Compound & Case & Functional & Remark & Result \\
\hline
otherwise clean Si(001)-2×1, with its top two layers of Ge & reaction Cl* + H* → HCl(g) (recombinative desorption) at the two atoms of one dimer (Ge-Cl and Ge-H), 2.36 nm² cell & transition-state theory on r²SCAN+rVV10 & this method missed its lab check on barriers; the products lie above the transition state & lg(k/s⁻¹) at 400 °C 1.2; lg(k/s⁻¹) at 600 °C 4.0; lg(k/s⁻¹) at 800 °C 5.7; lg(k/s⁻¹) at 1000 °C 6.9 \\
otherwise Cl-terminated Si(001)-(2×1) & reaction GeH3C4H9(g) → GeH2C4H9* + H* (dissociative adsorption) at the two atoms of one dimer (bare Si and bare Si), 2.36 nm² cell & transition-state theory on HSE06-D3(BJ)//r²SCAN+rVV10 & r2SCAN+rVV10 missed its lab check on barriers & log10 k (s⁻¹) for barrier crossing from the adsorbed state, 400 °C 10.8; log10 k (s⁻¹) for barrier crossing from the adsorbed state, 600 °C 11.3; log10 k (s⁻¹) for barrier crossing from the adsorbed state, 800 °C 11.6; log10 k (s⁻¹) for barrier crossing from the adsorbed state, 1000 °C 11.8 \\